Calculated properties

* WSn3O6 [C2/c, No. 15]: PET-MAD corrected by r2SCAN, by classical dynamics log10 of the O tracer diffusion coefficient (or its upper bound) at 1200 K with 2% O vacancies, from MD with a DFT-corrected potential -7.08 cm²/s, log₁₀ of the 1200 K O ionic conductivity σ (O vacancy fraction 2%, may be an upper limit) -2.08 log₁₀ of S/cm
* MnKP3O9 [P-6c2, No. 188]: PET-OMat corrected by r2SCAN+U, by classical dynamics (remark: an upper limit) log10 of the O tracer diffusion coefficient (or its upper bound) at 1200 K with 2% O vacancies, from MD with a DFT-corrected potential -8.20 cm²/s, log₁₀ of the 1200 K O ionic conductivity σ (O vacancy fraction 2%, may be an upper limit) -2.77 log₁₀ of S/cm